| Formula | Case | Functional | Remark | Result |
|---|---|---|---|---|
| reaction Rh(CH2CHCHCH2)(Cp)* → Rh(CH2CHCHCH)(Cp)* + H* on Rh(100) | - | RPBE//rev-vdW-DF2 | an adsorbate's ring lies on the surface, and has nearly left its metal; it probably has a faster way to split | activation barrier relative to the adsorbed reactant 0.61 eV |
| reaction RuCp2* → Ru(Cp)* + (Cp)* on Al-terminated RuAl(100) precovered with 16.1 H per nm² | surface cell area 1.61 nm² | r2SCAN+rVV10//rev-vdW-DF2 | the same calculation in rev-vdW-DF2 missed its lab check on clean surfaces' barriers; the saddle is mainly another motion than the bond's breaking | activation barrier relative to the adsorbed reactant 1.64 eV |
| AlH(CH3)2* → Al(CH3)2* + H* step on Al/Ni-terminated NiAl(110) carrying 3.0 preadsorbed N,N'-dimethylacetamidinate (Me-amd) ligands per nm² | 1.64 nm² cell, Me-amd: N,N'-dimethylacetamidinate | optB88-vdW//rev-vdW-DF2 | the same calculation in rev-vdW-DF2 missed its lab check on clean surfaces' barriers | activation barrier relative to the adsorbed reactant 0.02 eV; reverse reaction barrier with respect to separately adsorbed products 0.65 eV; E_a,app (from the gas-phase reactant) -0.89 eV |
| reaction CHC* → CH* + C* on Ru/Si-terminated CsCl-type RuSi(110) precovered with 14.4 Si per nm² | surface cell area 0.97 nm² | RPBE//rev-vdW-DF2 | an adsorbed state may be short-lived; the surface itself rearranges | activation barrier relative to the adsorbed reactant 1.76 eV |
| dissociation of adsorbed Ni(CO)3 into adsorbed Ni(CO)2 and CO on the Al-terminated Ni2Al3(10-11) surface | - | rev-vdW-DF2 | this method missed its lab check; a bond is so stretched that an adsorbate may be little more than its pieces | activation barrier relative to the adsorbed reactant 0.26 eV |
| reaction Ru(C6H6)(chd)* → Ru(cyclo[CCHCHCHCHCH])(chd)* + H* on Ru(10-15) precovered with 5.9 O per nm² | 1.69 nm² cell, chd: 1,3-cyclohexadiene | optB88-vdW//rev-vdW-DF2 | the same calculation in rev-vdW-DF2 missed its lab check on clean surfaces' barriers; the layer rearranges into a higher form than its reference, and a lower one may exist; an adsorbate's ring lies on the surface, and has nearly left its metal; the search may have missed a lower arrangement of the layer | activation barrier relative to the adsorbed reactant 0.57 eV |
| the reaction Ir(EtCp)(chd)* → Ir(chd)* + (EtCp)* on Ir(111) precovered with 7.4 O per nm² | 1.61 nm² cell, chd: 1,3-cyclohexadiene | RPBE//rev-vdW-DF2 | includes a transfer of charge that depends on the cell, and is probably overstated; an adsorbed state may be short-lived; only an estimate, as no saddle converged; the reactant is unbound in this method, so this means little | activation barrier relative to the adsorbed reactant 1.75 eV |
| the reaction cyclo[C(CH2CH3)(SiCl)CHCHCHCH]* → cyclo[C(CH2CH3)(Si)CHCHCHCH]* + Cl* on Co/Si-terminated CoSi2(110) | - | r2SCAN+rVV10//rev-vdW-DF2 | the same calculation in rev-vdW-DF2 missed its lab check | activation barrier relative to the adsorbed reactant 0.56 eV |
| splitting of SiH3N(CH3)2* into N(CH3)2* and SiH3* on the (010) face of NiSi terminated by nickel and silicon (b the shortest axis, c the longest) | - | optB88-vdW//rev-vdW-DF2 | the same calculation in rev-vdW-DF2 missed its lab check | activation barrier relative to the adsorbed reactant 0.35 eV; E_a,app (from the gas-phase reactant) -1.20 eV |
| the reaction AlI3* → AlI2* + I* on Al/Sc-terminated Al3Sc(111) precovered with 16.4 Al per nm² | 1.16 nm² cell | optB88-vdW//rev-vdW-DF2 | the same calculation in rev-vdW-DF2 missed its lab check on clean surfaces' barriers; the surface itself rearranges; the layer rearranges into a lower form than its reference; an adsorbed state may be short-lived; counts from the reactant's rearranged layer; the top lies below the separated reactants or products | activation barrier relative to the adsorbed reactant -0.02 eV |
| SiH(CH3)3* → Si(CH3)3* + H* on Mo(110) precovered with 4.5 N(CH3)2/nm² | surface cell area 1.12 nm² | RPBE//rev-vdW-DF2 | the layer rearranges into a higher form than its reference, and a lower one may exist; the reactant is unbound in this method, so this means little | activation barrier relative to the adsorbed reactant 2.76 eV |
| elementary step OC(O)CHC(O)O* + * → OC(O)CC(O)O* + H* on Pt(111) | - | RPBE//rev-vdW-DF2 | - | activation barrier relative to the adsorbed reactant 0.66 eV |
| adsorbed CH3CH2CH2CH → adsorbed CH3CH2CH2C + adsorbed H on θ-CuAl2(101) with Al/Cu termination | - | rev-vdW-DF2 | this method missed its lab check | activation barrier relative to the adsorbed reactant 1.14 eV |
| SiH2I2* → SiHI2* + H* step on Si-terminated t-MoSi2(112) at a CO precoverage of 9.7 nm⁻² | surface cell area 1.24 nm² | rev-vdW-DF2 | this method missed its lab check on clean surfaces' barriers; the surface itself rearranges; the layer rearranges into a lower form than its reference; an adsorbed state may be short-lived; the layer has a lower arrangement that the search missed; counts from the reactant's rearranged layer; the top may be too high, as its layer is in a higher form than the reactant's; may include a further rebuilding of the surface | activation barrier relative to the adsorbed reactant 3.76 eV |
| Al(CH3)ClI* → Al(CH3)I* + Cl* on Al/Cu-terminated η2-CuAl(001) (axes b < c < a) | - | rev-vdW-DF2 | this method missed its lab check | activation barrier relative to the adsorbed reactant 0.37 eV; E_a,app (from the gas-phase reactant) -1.77 eV |
| MoCl4* → MoCl3* + Cl* step on Si-terminated Mo3Si(110) at a CH3 precoverage of 7.4 nm⁻² | surface cell area 1.35 nm² | r2SCAN+rVV10//rev-vdW-DF2 | the same calculation in rev-vdW-DF2 missed its lab check on clean surfaces' barriers; the layer has a lower arrangement that the search missed; the layer rearranges into a higher form than its reference, and a lower one may exist | activation barrier relative to the adsorbed reactant 1.26 eV; E_a,app (from the gas-phase reactant) 0.84 eV |